Simulation summary

Q: What does PBEsol give for Ag$_{11}$CuSn$_4$ [Fmm2, no. 42] (remark: doubtful: it includes the strain energy of another functional's geometry)?
A: The formation enthalpy is -0.02 eV/atom.

Q: What does RPBE give for Li4SnS3O [Cmc21] (remark: doubtful: it includes the strain energy of another functional's geometry)?
A: The formation enthalpy is -1.17 eV/atom.

Q: What does PET-OMat-S (machine-learned potential) give for Al2NP [P3m1]?
A: The formation enthalpy is -0.71 eV/atom.

Task: estimate the LDA result for Sn$_3$N$_4$ [P31c, no. 159] (remark: doubtful: it includes the strain energy of another functional's geometry).
Answer: formation enthalpy 0.04 eV/atom

Task: estimate the r2SCAN result for HfTi$_3$CN$_3$ [Amm2, no. 38].
Answer: formation enthalpy -1.73 eV/atom

Task: estimate the MACE-MPA-0 (machine-learned potential) result for LaYSc$_2$O$_6$ [R3, no. 146].
Answer: formation enthalpy -3.53 eV/atom

Task: estimate the revTPSS result for InGaAlSb3 [P3m1].
Answer: formation enthalpy -0.06 eV/atom

Task: estimate the SevenNet-0+D3(BJ) (machine-learned potential) result for Sc$_2$AsPO$_8$ [I$\bar{4}$m2, no. 119].
Answer: formation enthalpy -2.67 eV/atom

Task: estimate the r2SCAN result for GeHfCSn [R3m, no. 160].
Answer: formation enthalpy 0.44 eV/atom

Q: What does MACE-MPA-0 (machine-learned potential) give for LiNiGaCl$_6$ [P$\bar{3}$1c, no. 163] (remark: not the ground state)?
A: The formation enthalpy is -1.09 eV/atom.

Q: What does PET-OMat-S (machine-learned potential) give for AgPS$_3$ [C2/m, no. 12]?
A: The formation enthalpy is -0.18 eV/atom.

Task: estimate the PET-OMAD-S (machine-learned potential) result for MgB [P63/mmc].
Answer: formation enthalpy 0.23 eV/atom

Q: What does PBEsol give for LaGa6 [Pm-3m]?
A: The formation enthalpy is 0.28 eV/atom.

Q: What does r2SCAN give for In$_2$GaSb$_3$ [P3m1, no. 156] (remark: doubtful: it includes the strain energy of another functional's geometry)?
A: The formation enthalpy is -0.21 eV/atom.

Q: What does PBEsol give for TiV [P$\bar{6}$m2, no. 187]?
A: The formation enthalpy is 0.21 eV/atom.

Q: What does PBE give for Lu2Si2O7 [C2/m]?
A: The formation enthalpy is -3.16 eV/atom.

Q: What does MACE-MPA-0 (machine-learned potential) give for Li4Cu4PAs3 [Amm2]?
A: The formation enthalpy is -0.38 eV/atom.

Q: What does PW91 give for BaGa$_2$ZrO$_6$ [P4/mmm, no. 123] (remark: doubtful: it includes the strain energy of another functional's geometry)?
A: The formation enthalpy is -2.26 eV/atom.

Q: What does r2SCAN give for WMoSi$_4$ [Cmme, no. 67]?
A: The formation enthalpy is -0.38 eV/atom.

Task: estimate the PBEsol result for Ti$_2$TaRu$_3$ [P4/mmm, no. 123].
Answer: formation enthalpy -0.61 eV/atom

Task: estimate the MACE-MPA-0 (machine-learned potential) result for Sc$_2$Pt$_8$GaSb [R3m, no. 160].
Answer: formation enthalpy -0.59 eV/atom

Q: What does PBE give for TaSbO$_5$ [I4mm, no. 107]?
A: The formation enthalpy is -1.88 eV/atom.

Q: What does PBEsol give for TiO2 [P3221]?
A: The formation enthalpy is -2.98 eV/atom.
Measurements on TiO2 (phase not stated) find a formation enthalpy of -944.7 kJ/mol (298 K).

Q: What does PBE give for Sr$_2$Fe$_2$O$_5$ [P4/mmm, no. 123]?
A: The formation enthalpy is -2.03 eV/atom.
As measured, Sr2Fe2O5 (Ima2) has a formation enthalpy of -509.6 kcal/mol (298 K).